DFT results

Rh$_{8}$W, slab cut parallel to the (110) plane, around 11 Å thick, {100} surface in the parent cubic setting, substitutional Pt on the outermost Rh sites
functional: DFT-PBEsol
vacuum work function: 5.37 eV

PtCo$_{2}$Fe(100) surface (I-4m2), thickness t = 5.4 Å
functional: DFT-PBEsol
vacuum work function: 4.92 eV

WTaN$_{2}$(010) surface (Cmc2$_{1}$), thickness t = 8.7 Å
functional: DFT-HSE06
vacuum work function: 4.65 eV

Sn$_{4}$Al$_{2}$Sr$_{3}$(010) surface (C2/m), thickness t = 6.8 Å
functional: DFT-HSE06
remark: doubtful: this k-mesh is coarse for a metal
vacuum work function: 3.27 eV

UWC2 (Pnma), (001) surface, 11.0 Å film
functional: PBEsol+SOC
vacuum work function: 4.85 eV

Ni$_{2}$TiSi$_{3}$(101) surface (I4/mmm), thickness t = 3.7 Å
functional: r2SCAN+rVV10
vacuum work function: 4.65 eV

PbAu$_{2}$Y$_{2}$, slab cut parallel to the (100) plane, approximately 8 Å thick
functional: GAM
vacuum work function: 3.46 eV

MgScZr2 (Pmm2), (110) surface, 10.3 Å film
functional: DFT (LDA)
vacuum work function: 4.07 eV